Mn on Ga's site next to Sn on Ga's site in wurtzite GaN in P63mc (charge 0, spin 5/2, about C1 symmetry, nucleus: Ga with 4 N at 1.90 to 1.96 Å, 3.14 Å from the atom with the most spin) was studied in hybrid DFT (HSE06) (remark: the isotropic part lacks core polarization), where its smallest-magnitude principal value of the ⁶⁹Ga hyperfine tensor equals 7.12 MHz, its gallium-69 hyperfine parameter along the principal axis of second-strongest coupling equals 8.00 MHz and its ⁶⁹Ga A-tensor eigenvalue of largest magnitude equals 9.31 MHz.
Within hybrid DFT (HSE06), a nearest-neighbor V_As–Be_Ga pair in zinc blende GaAs in #216 (charge +1, spin 1/2, about Cs symmetry, nucleus: Ga with 3 As at 2.45 to 2.46 Å, with the most spin) (remark: this charge is never the stable one; the isotropic part lacks core polarization) is found to have a smallest-magnitude principal value of the ⁶⁹Ga hyperfine tensor of 825 MHz, a gallium-69 hyperfine parameter along the principal axis of second-strongest coupling of 826 MHz and a ⁶⁹Ga A-tensor eigenvalue of largest magnitude of 1043 MHz.
A nearest-neighbor V_O–Li_Ga pair in monoclinic Ga2O3 (charge +2, spin 1, on the Ga site with 4 O at a mean 1.84 Å and the O site with 3 Ga at a mean 1.91 Å, about Cs symmetry, nucleus: Ga with 6 O at 1.92 to 2.06 Å, 2.02 Å from the atom with the most spin, mean of 2 alike) was studied in hybrid DFT (HSE06) (remark: the isotropic part lacks core polarization), where its smallest-magnitude principal value of the ⁶⁹Ga hyperfine tensor equals -26.0 MHz, its gallium-69 hyperfine parameter along the principal axis of second-strongest coupling equals -26.3 MHz and its ⁶⁹Ga A-tensor eigenvalue of largest magnitude equals -26.9 MHz.
Ti on Ga's site in zinc-blende GaP in F-43m (charge 0, spin 1/2, about D2 symmetry, nucleus: Ga with 4 P at 2.36 Å, 3.87 Å from the atom with the most spin, mean of 4 alike) was studied in hybrid DFT (HSE06) (remark: the isotropic part lacks core polarization), where its smallest-magnitude principal value of the ⁶⁹Ga hyperfine tensor equals 47.9 MHz, its gallium-69 hyperfine parameter along the principal axis of second-strongest coupling equals 48.1 MHz and its ⁶⁹Ga A-tensor eigenvalue of largest magnitude equals 53.5 MHz.